Formula, Space group, Case, Theory, Remark, Result
α-Sr2P2O7, -, -, HSE06, -, calculated least direct gap 7.04 eV; calculated band gap with spin-orbit coupling 7.04 eV
tetragonal Sc2ZrAg (110), P4/mmm, -, r2SCAN, -, work function 3.30 eV
tetragonal NaAlSe2, I-42d, -, r2SCAN, -, formation energy -1.23 eV/atom
rhombohedral ordered ErGa0.5Al1.5, R-3m, -, r2SCAN, 4f moments left out, magnetic moment 0.00 μB/atom
trigonal Pt2SnSe3, P-3m1, -, r²SCAN+rVV10, -, formation energy -0.43 eV/atom
cubic Zr3Al3C, Fd-3m, -, r2SCAN, -, shear modulus 84 GPa; Young's modulus 209 GPa
Hg2SiO4, Pnma, -, r2SCAN, -, shear modulus 14 GPa; Young's modulus 40 GPa
cubic Zr3Ga, Pm-3m, -, "PBEsol, for its lowest face", -, surface energy 1.83 J/m²; work function 3.84 eV
bytízite (Cu3SbSe3), -, -, r2SCAN, -, energy of the cheapest swap of two unlike atoms 0.88 eV
tetragonal Li2Ba3In5 (110), P4/mbm, -, r2SCAN, -, adsorption energy of whole NH3 in r2SCAN -0.78 eV
cubic MoF6 (111), -, -, r²SCAN+rVV10, -, surface energy 0.02 J/m2
tetragonal PrTeCl, P4/nmm, -, HSE06, 4f levels left out, calculated least direct gap 1.01 eV
tetragonal SrZnBi2, I4/mmm, -, r²SCAN+rVV10, -, shear modulus 22 GPa; Young's modulus 56 GPa
hexagonal GaHf3N2 (10-10), P6_3/mmc, -, RPBE, -, adsorption energy of O by RPBE -1.969 eV
Ho2V2O7, Fd-3m, -, r2SCAN, -, density 7.32 g/cm³; energy above competing phases 50 meV/atom
orthorhombic Bi3TaO7, C222_1, -, a search for surface states (r²SCAN), may differ on a face or cut of like energy; the crystal distorts in a learned potential, calculated reach of empty surface states into the gap 0.43 eV; calculated reach of filled surface states into the gap 0.18 eV; calculated part of the gap that surface states fill 0.61 eV
Bi2Ge3O9, P63/m, -, r2SCAN, -, electronic permittivity by r2SCAN 3.73
tetragonal CaCu4Al8, I4/mmm, -, r²SCAN+rVV10, -, formation energy -0.28 eV/atom
W24Mo7Sn, Fm-3m, (211) surface, PBEsol, -, surface energy 3.52 J/m2
tetragonal K2TeO4, I4/mmm, -, r2SCAN, -, density 4.30 g/cm³; energy above competing phases 20 meV/atom; cohesive energy 3.73 eV/atom
monoclinic Ba3RhZn3, C2/m, -, r2SCAN, -, formation energy -0.26 eV/atom
triclinic K2Si4O9 (011), P-1, -, "HSE06, as a correction to r²SCAN", -, electron affinity by HSE06 -0.81 eV; ionisation energy by HSE06 at the most stable face 5.38 eV
Mn11Sn8, Pnma, (100) surface, r2SCAN, -, surface energy 0.81 J/m2
Ca2PbO4, Pbam, -, "a calculation of effective masses (r²SCAN on HSE06's structure, without spin-orbit coupling)", -, holes' distance to the next band at their edge 0.34 eV